Computed values

DD-PBE0 on HSE06 geometries run on wurtzite gallium(III) nitride in P63mc, No. 186, Ca-Ca pair (CaGa–CaGa), charge -1, spin 1/2, about Cs symmetry, nucleus: Ca with 4 N at 2.20 to 2.24 Å, part of the defect, 2.24 Å from the atom with the most spin (remark: the isotropic part lacks core polarization) finished: isotropic ⁴³Ca hyperfine coupling a = -13.9 MHz, anisotropic ⁴³Ca hyperfine constant b (A∥ = a + 2b) = -5.92 MHz